crystal & method & remark & log10 of the forward rate constant in s⁻¹ (200 °C, per site at unit coverages) & log10 of the forward rate constant in s⁻¹ (300 °C, per site at unit coverages) & log10 of the forward rate constant in s⁻¹ (400 °C, per site at unit coverages) \\
\hline
the reaction IrCl3* + Si* → IrCl2* + SiCl* on Ir(111) & harmonic transition-state theory on r2SCAN+rVV10//rev-vdW-DF2 & the same calculation in rev-vdW-DF2 missed its lab check on barriers; the barrier may be too low, as DFT didn't follow the whole path; a lower minimum lies just before the saddle & 12.1 & 12.2 & 12.2 \\